Calculated properties

## gas-phase reaction of IrCl₃ with HCl giving the oxidative-addition product IrHCl₄
PW6B95-D3(BJ)//ωB97X-D3(BJ) results
remark: the same calculation in ωB97M-V missed its lab check on activation energies; strong spin-orbit coupling is left out
enthalpy barrier at 298 K with respect to the free reactants on the triplet potential energy surface: -4.3 kJ/mol

## gas-phase reaction HfH4 + H2O → HfH3(OH) + H2
PBE0-D3(BJ) results
remark: not checked against measurements; the reactants first form a complex; the barrier from the reactants' complex may be much higher
one-step enthalpic barrier at 298 K, measured from the isolated reactants: -60.4 kJ/mol
ΔS^‡ of the elementary step at 298 K and 1 bar, vs. separated reactants: -120 J/(mol K)

## homogeneous gas reaction GeCl₄ + H → GeCl₃ + HCl (abstraction by H)
CCSD(T)//ωB97X-D3(BJ) results
remark: the same calculation in ωB97M-V missed its lab check on activation energies; its basis overbinds saddles with such heavy atoms, so the barrier is probably too low
enthalpic barrier at 298 K from infinitely separated reactants along the doublet reaction path: 47.2 kJ/mol

## gas-phase reaction SiH3(NHiPr) → SiH3(NH2) + propene
ωB97M-V//PBE0-D3(BJ) results
remark: not checked against measurements
enthalpy of activation at 298 K (one step): 297.4 kJ/mol
activation Gibbs energy ΔG‡ at 298 K and 1 bar for a single step: 298 kJ/mol
activation Gibbs energy ΔG‡ at 500 K and 1 bar for a single step: 298 kJ/mol
activation Gibbs energy ΔG‡ at 700 K and 1 bar for a single step: 298 kJ/mol

## the gas-phase reaction HfI4 + Si(OSiH3)3 → HfI3 + SiI(OSiH3)3, second reactant: a molecular model of an E′ centre, which is a threefold Si with an unpaired electron; surface modeled: silica
ωB97M-V//ωB97X-D3(BJ) results
remark: not checked against measurements; the saddle lies below the separated products; another of the model's groups binds in the highest saddle, which may lie too low; strong spin-orbit coupling is left out
enthalpic barrier at 298 K from infinitely separated reactants along the doublet reaction path: -16.5 kJ/mol

## the gas-phase silylation Ga(CH3)3 + SiHCl3 → Ga(SiCl3)(CH3)2 + CH4
PBE0-D3(BJ)//ωB97X-D3(BJ) results
remark: not checked against measurements
enthalpy of activation at 298 K (singlet pathway, from separated reactants): 106.2 kJ/mol

## exchange reaction MoOCl₄(g) + SiH₂Cl₂(g) → MoH(O)Cl₃(g) + SiHCl₃(g)
PBE0-D3(BJ)//ωB97X-D3(BJ) results
remark: not checked against measurements
enthalpy of activation at 298 K (singlet pathway, from separated reactants): 60.2 kJ/mol

## the gas-phase reaction GaCp3 + H2O → GaCp2(OH) + CpH
ωB97M(2)//PBE0-D3(BJ) results
remark: not checked against measurements; the barrier from the reactants' complex may be much higher
one-step enthalpic barrier at 298 K, measured from the isolated reactants: 12.6 kJ/mol

## bimolecular gas-phase addition step SiH₄ + MoO₂Br₂ → Mo(SiH₃O)(OH)Br₂
r2SCAN-D4//ωB97X-D3(BJ) results
remark: not checked against measurements
enthalpy of activation at 298 K (singlet pathway, from separated reactants): 152.4 kJ/mol

## gas-phase reaction Y(OiPr)3 → Y(OH)(OiPr)2 + propene
ωB97M(2)//PBE0-D3(BJ) results
remark: not checked against measurements
enthalpy of activation at 298 K (one step): 279.3 kJ/mol

## gas-phase reaction AlH2(NiPr2) → AlH2(NHiPr) + propene
r2SCAN-D4//PBE0-D3(BJ) results
remark: not checked against measurements
enthalpy of activation at 298 K (one step): 277.9 kJ/mol

## gas-phase reaction of NiCl₂ with NH₃ giving the oxidative-addition product NiH(NH₂)Cl₂
PW6B95-D3(BJ)//ωB97X-D3(BJ) (ωB97X-V for some structures) results
remark: the same calculation in ωB97M-V missed its lab check on activation energies
enthalpy of activation at 298 K (singlet pathway, from separated reactants): 211.1 kJ/mol

## gas-phase reaction Si(CH3)3(N(C(CH3)(NCH3))(CH3)) → CH3NC(CH3)NCH2 + SiH(CH3)3
PBE0-D3(BJ) results
remark: the same calculation in ωB97M-V missed its lab check on main-group barriers
activation enthalpy at 298 K (one step): 297.0 kJ/mol
activation entropy ΔS‡ at 298 K, 1 bar, one step: -11 J/(mol K)

## gas-phase reaction ZrCp2(OiPr)2 → ZrCp2(OH)(OiPr) + propene
ωB97M(2)//PBE0-D3(BJ) results
remark: not checked against measurements
enthalpy of activation at 298 K (one step): 262.1 kJ/mol

## gas-phase reaction Al(CH3CH(CH2)CH3)2(Me-amd) → Al(CH3NC(CH2)NCH3)(CH3CH(CH2)CH3) + CH3CH(CH3)CH3, Me-amd: N,N'-dimethylacetamidinate
optB88-vdW//PBE0-D3(BJ) results
remark: the same calculation in ωB97M-V missed its lab check on main-group barriers
activation enthalpy at 298 K (one step): 232.2 kJ/mol

## the gas-phase reaction V(OiPr)4 → V(OH)(OiPr)3 + propene
PBE0-D3(BJ) results
remark: not checked against measurements
enthalpy of activation at 298 K (one step): 243.2 kJ/mol
ΔS^‡ for one step at 298 K, 1 bar: 11 J/(mol K)

## gas-phase reaction Ru(acac)3 + HF → RuF(acac)2 + Hacac, acac: acetylacetonato
PBE0-D3(BJ) results
remark: not checked against measurements; the saddle lies below the separated products; the barrier from the reactants' complex may be much higher
one-step enthalpic barrier at 298 K, measured from the isolated reactants: 79.2 kJ/mol
ΔS^‡ of the elementary step at 298 K and 1 bar, vs. separated reactants: -136 J/(mol K)

## gas-phase reaction Rh(CH2CHCH2)3 → Rh(CH2CHCH2) + CH2CHCH2CH2CHCH2
rev-vdW-DF2//PBE0-D3(BJ) results
remark: the same calculation in ωB97M-V missed its lab check on main-group barriers; the saddle lies below the separated products
activation enthalpy at 298 K (one step): 110.4 kJ/mol

## gas-phase reaction CH3CH(OH)CH2NCH2 → CH2CHCH2NCH2 + H2O
r2SCAN-D4//PBE0-D3(BJ) results
remark: the same calculation in ωB97M-V missed its lab check on main-group barriers
activation enthalpy at 298 K (one step): 253.7 kJ/mol

## the gas-phase reaction Te(NiPr2)2 → Te(NHiPr)(NiPr2) + propene
PBE0-D3(BJ) results
remark: not checked against measurements
enthalpy of activation at 298 K (one step): 251.4 kJ/mol
ΔS^‡ for one step at 298 K, 1 bar: -8 J/(mol K)

## the gas-phase protolysis WCl6 + HCOOH → W(HCOO)Cl5 + HCl
PW6B95-D3(BJ)//ωB97X-D3(BJ) results
remark: the same calculation in ωB97M-V missed its lab check on activation energies; part of the path wasn't followed, so the barrier may be higher
enthalpy of activation at 298 K (singlet pathway, from separated reactants): 89.5 kJ/mol

## gas-phase reaction Hf(OMe)4 + HF → HfF(OMe)3 + MeOH
ωB97M(2)//PBE0-D3(BJ) results
remark: not checked against measurements; the reactants first form a complex; the barrier from the reactants' complex may be much higher
one-step enthalpic barrier at 298 K, measured from the isolated reactants: -40.4 kJ/mol

## the gas-phase reaction SiHCl3 + HF → SiFCl3 + H2
PBE0-D3(BJ) results
remark: not checked against measurements; the barrier from the reactants' complex may be much higher
one-step enthalpic barrier at 298 K, measured from the isolated reactants: 132.7 kJ/mol
ΔS^‡ of the elementary step at 298 K and 1 bar, vs. separated reactants: -134 J/(mol K)

## the gas-phase reaction Al(N(CH3)2)2(CH3) → AlH(N(CH3)2)(CH3) + CH3NCH2
CCSD(T)//PBE0-D3(BJ) results
remark: the same calculation in ωB97M-V missed its lab check on main-group barriers
activation enthalpy at 298 K (one step): 179.1 kJ/mol

## the gas-phase reaction SiH3Cl → SiHCl + H2
ωB97M(2)//PBE0-D3(BJ) results
remark: the same calculation in ωB97M-V missed its lab check
enthalpy of activation at 298 K (one step): 272.2 kJ/mol

## bimolecular gas-phase addition step N₂H₄ + WOCl₄ → W(NH₂NH)(OH)Cl₄
PW6B95-D3(BJ)//ωB97X-D3(BJ) results
remark: not checked against measurements
enthalpy of activation at 298 K (singlet pathway, from separated reactants): 36.0 kJ/mol

## the gas-phase reaction Te(NEtMe)2 → Te(NHMe)(NEtMe) + C2H4
ωB97M-V//PBE0-D3(BJ) results
remark: not checked against measurements
enthalpy of activation at 298 K (one step): 270.2 kJ/mol
activation Gibbs energy ΔG‡ at 298 K and 1 bar for a single step: 271 kJ/mol
activation Gibbs energy ΔG‡ at 500 K and 1 bar for a single step: 271 kJ/mol
activation Gibbs energy ΔG‡ at 700 K and 1 bar for a single step: 271 kJ/mol

## gas-phase reaction Si(CH3)3(NHSi(CH3)3) + Si(OH)(CH3)(OSiH3)2 → Si(CH3)(OSiH3)2(OSi(CH3)3) + Si(CH3)3(NH2), second reactant: a molecular model of a silanol beside a methyl; surface modeled: a low-k organosilicate
PW6B95-D3(BJ)//ωB97X-D3(BJ) results
remark: not checked against measurements
enthalpy of activation at 298 K (singlet pathway, from separated reactants): 57.1 kJ/mol

## exchange reaction B(CH₃)₃(g) + SiH₂Cl₂(g) → BCl(CH₃)₂(g) + SiH₂ClCH₃(g)
PW6B95-D3(BJ)//ωB97X-D3(BJ) results
remark: not checked against measurements
enthalpy of activation at 298 K (singlet pathway, from separated reactants): 152.0 kJ/mol

## the gas-phase reaction ZnH(SH) → Zn + H2S
r2SCAN-D4//PBE0-D3(BJ) results
remark: not checked against measurements
enthalpy of activation at 298 K (one step): 253.6 kJ/mol

## gas-phase reaction TiMe4 + H2S → TiMe3(SH) + CH4
ωB97M-V//PBE0-D3(BJ) results
remark: not checked against measurements; the barrier from the reactants' complex may be much higher
one-step enthalpic barrier at 298 K, measured from the isolated reactants: 44.6 kJ/mol
Δ‡G (one step, 298 K, 1 bar, from separated reactants): 88 kJ/mol
Δ‡G (one step, 500 K, 1 bar, from separated reactants): 117 kJ/mol
Δ‡G (one step, 700 K, 1 bar, from separated reactants): 144 kJ/mol

## gas-phase reaction Al(C₂H₅)₃ + HI → Al(C₂H₅)₂I + C₂H₆
r2SCAN-D4//ωB97X-D3(BJ) results
remark: the same calculation in ωB97M-V missed its lab check on activation energies
enthalpy of activation at 298 K (singlet pathway, from separated reactants): -23.0 kJ/mol